{"compound": "hexagonal Mg4Pt2InAl", "space_group": "P-6m2", "system": "point defect Zn_In, 1 in 4", "method": "TM", "remark": "doubtful: it includes the strain energy of another functional's geometry", "substitution energy E_sub [eV]": 0.05}
{"compound": "Zr3NbO", "space_group": "R-3m", "system": "F substituting for O, 1 in 7", "method": "DFT-r2SCAN", "substitution energy E_sub [eV]": 2.32}
{"compound": "Ir3In7", "space_group": "Im-3m", "system": "Ru substituting for Ir, 1 in 12", "method": "DFT-HSE06", "remark": "doubtful: it includes the strain energy of another functional's geometry", "substitution energy E_sub [eV]": 1.23}
{"compound": "ZrPdIn5", "space_group": "P4/mmm", "system": "Pt substituting for Pd, 1 in 4", "method": "BEEF-vdW", "substitution energy E_sub [eV]": -0.02}
{"compound": "monoclinic Cu2ZnSiSe2Te2", "space_group": "C2", "system": "point defect B_Si, 1 in 4", "method": "r2SCAN+SOC", "remark": "doubtful: it includes the strain energy of another functional's geometry", "substitution energy E_sub [eV]": 1.09}
{"compound": "TiAl", "space_group": "P3m1", "system": "Ta substituting for Ti (site 1 of 5), 1 in 20", "method": "DFT-r2SCAN", "substitution energy E_sub [eV]": 0.33}
{"compound": "C15 TiCo2", "system": "point defect Al_Ti, 1 in 8", "method": "PET-OMat-S (machine-learned potential)", "substitution energy E_sub [eV]": 0.08}
{"compound": "orthorhombic Li2MgCl4", "space_group": "Cmmm", "system": "point defect Ca_Mg, 1 in 4", "method": "DFT (LDA)", "remark": "doubtful: it includes the strain energy of another functional's geometry", "substitution energy E_sub [eV]": -1.34}
{"compound": "tetragonal BaSrAg2Te2F2", "space_group": "P4mm", "system": "point defect Pb_Sr, 1 in 4", "method": "DFT-PBEsol", "substitution energy E_sub [eV]": 3.80}
{"compound": "wolframite-type indium niobate", "system": "point defect Si_In, 1 in 4", "method": "vdW-DF2", "remark": "doubtful: it includes the strain energy of another functional's geometry", "substitution energy E_sub [eV]": 0.29}
{"compound": "hexagonal Sr5Bi3", "space_group": "P6_3/mcm", "system": "point defect Ca_Sr (3-fold site), 1 in 20", "method": "PET-MAD-S 1.6 (machine-learned potential)", "substitution energy E_sub [eV]": 0.17}
{"compound": "rhombohedral Li7TaO6", "space_group": "R3", "system": "point defect Sn_Li (site 1 of 3), 1 in 14", "method": "optB88-vdW", "remark": "doubtful: it includes the strain energy of another functional's geometry", "substitution energy E_sub [eV]": 5.94}